| Crystal | Space group | Case | Functional | Total spin moment m_s of the cell [μ_B] | Largest atomic spin magnetic moment [μ_B] |
|---|---|---|---|---|---|
| ZnCd5S3Se3 | No. 146 | As substitutional on Se (site 3 of 3), 1 out of 12 | r2SCAN+D3(BJ)-ATM | 0.999 | 0.278 |